First-principles data

Compound, Symmetry, System, Functional, Remark, Result
Au₅AgGa, "P4/mmm, No. 123", "neutral v_{Au} (12-fold site), 28-atom supercell", HSE06, -, "near-Fermi-level density of states (DOS, window half-width ≈ 0.4 eV) 0.266 states/eV per atom"
Rb₄CuSi₂O₇, "P1̄, No. 2", "neutral Rbᵢ, 28-atom supercell", PBEsol+DMFT, -, largest persistent d-electron local moment in the paramagnet 0.831 μB; largest instantaneous d-shell magnetic moment 0.934 μB
YNi4Sn6, I-42m, -, PBEsol, -, formation energy per atom -0.4 eV atom⁻¹
CeCu₂Si₂, "I4/mmm, No. 139", -, r2SCAN, doubtful, "near-Fermi-level density of states (DOS, window half-width ≈ 0.2 eV) 1.046 states/eV per atom"
Mg₂YPd, "Cmcm, No. 63", -, PET-OMat-S (machine-learned potential), -, formation energy per atom -0.5 eV atom⁻¹
FePTe, "P2₁/c, No. 14", "(001) face, 11.0 Å thick layer", r2SCAN, -, γ_surf 1.1 J m⁻²
Pd₂SbTe₃, "P3̄, No. 147", "neutral Te_{Pd} (next to 2 Sb and 4 Te), vs. pure elements, 36 atoms/cell", HSE06, doubtful: it includes the strain energy of another functional's geometry, formation energy 1.8 eV
MgC₂, "P4₂/mnm, No. 136", "(100) face, 15.7 Å thick layer", r2SCAN+rVV10, -, E_vac − E_CBM 4.3 eV
MgCo2P2, Fmmm, -, r2SCAN, -, calculated band gap E_g 0.0 eV
Ba3Ag8Ga3, P-1, "La substituting for Ba (17-fold site), 1 in 6", r2SCAN+SOC, -, "near-Fermi-level density of states (DOS, window half-width ≈ 0.4 eV) 0.474 states/eV per atom"
Zr₃AlC₂ MAX phase, -, "Ca_{Zr} (6-fold site), sublattice concentration 1/18", PBEsol, -, "near-Fermi-level density of states (DOS, window half-width ≈ 0.4 eV) 0.348 states/eV per atom"
RbEuS₂O₈, "C2/c, No. 15", "N_{O} (site 2 of 4), sublattice concentration 1/32", HISS, doubtful, calculated widest band gap in the vicinity of the Fermi level 2.330 eV
Sn2Se3, R-3c, -, vdW-DF2, -, volume per atom 32 Å³/atom
TaRh₆Pt₅, "Cmmm, No. 65", "(010) face, 11.6 Å thick layer", r2SCAN+SOC, -, "near-Fermi-level density of states (DOS, window half-width ≈ 0.2 eV) 1.125 states/eV per atom"
B2 CoGa, "Pm3̄m, No. 221", "Fe_{Co}, sublattice concentration 1/16", r2SCAN, -, "near-Fermi-level density of states (DOS, window half-width ≈ 0.4 eV) 0.508 states/eV per atom"
Mo₃S₅Te, "Cm, No. 8", "2D sheet, 2 ML", HISS, -, calculated band gap E_g 1.4 eV
GaAl5, P-6m2, "Sn substituting for Ga, 1 in 4", PBEsol+D3(BJ), -, "near-Fermi-level density of states (DOS, window half-width ≈ 0.4 eV) 0.405 states/eV per atom"
Ti₂Ru₃Ni₂Al₃, "P4mm, No. 99", "neutral v_{Ti} (next to 1 Al, 8 Ru and 5 Ti), vs. pure elements, 40 atoms/cell", r2SCAN, -, formation energy 4.4 eV
BaSrUCoO₆, "F4̄3m, No. 216", -, PBEsol+U, -, magnetic moment per atom 0.3 μB per atom
In3GaP4, I-42m, "(100) surface, 5.8 Å film", LDA, -, ionization potential (IP) 5.3 eV
ordered MgRh₂Sn₀.₅Ge₀.₅, "P4/mmm, No. 123", -, BEEF-vdW, -, "near-Fermi-level density of states (DOS, window half-width ≈ 0.4 eV) 0.449 states/eV per atom"
Fr₃As, "P6₃/mmc, No. 194", "neutral v_{As}, 24-atom cell, As-rich growth conditions", PBEsol, -, formation energy 1.5 eV
hexagonal AuK5P2, P63/mmc, "Rb atom occupying a K lattice site (next to 7 K and 4 P), 1 in 30", HSE06, -, substitutional energy 0.1 eV
Mg₆Ir₂Rh, "P3̄m1, No. 164", -, PET-OMAD-S (machine-learned potential), -, C44 38.04 GPa; VRH Poisson's ratio 0.283; longitudinal wave velocity of the polycrystalline aggregate 4.587 km/s; S-wave velocity of the polycrystalline material 2.521 km/s; θ_D from the mean sound velocity 330.2 K
Ca₂ZnSn, "P4/mmm, No. 123", "neutral Caᵢ, 32-atom supercell", r2SCAN, -, maximum displacement of a host atom from its unrelaxed position 3.025 Å
Mn₃Fe₄, "R3m, No. 160", -, MEAM (force field), not the ground state, modulus of rigidity (Hill average) 41.78 GPa; polycrystalline Young's modulus (Hill) 115.1 GPa; C11 233.8 GPa; C12 125.7 GPa; C13 108.4 GPa; C33 251.5 GPa
Sc₄CN, "C2/m, No. 12", -, PBEsol, -, formation energy per atom -1.0 eV atom⁻¹
Sc₃Ir₂Sn, "P4/mmm, No. 123", -, LDA, -, "near-Fermi-level density of states (DOS, window half-width ≈ 0.2 eV) 0.440 states/eV per atom"
Nb₂WMo₈, "C2/m, No. 12", "(001) face, 20.4 Å thick layer", r2SCAN, -, work function Φ 3.7 eV
Sr₃FeN₃, "P6₃/m, No. 176", -, HSE06, -, "near-Fermi-level density of states (DOS, window half-width ≈ 0.4 eV) 0.159 states/eV per atom; largest single-site spin moment (m_max) 2.057 μB"
ordered TiTa₀.₅Nb₀.₅C₂, "Pmm2, No. 25", -, r2SCAN, -, "near-Fermi-level density of states (DOS, window half-width ≈ 0.4 eV) 0.295 states/eV per atom"
SrSbO₂Cl, "Cmcm, No. 63", "(100) face, 8.5 Å thick layer", HSE12, -, E_vac − E_CBM 3.6 eV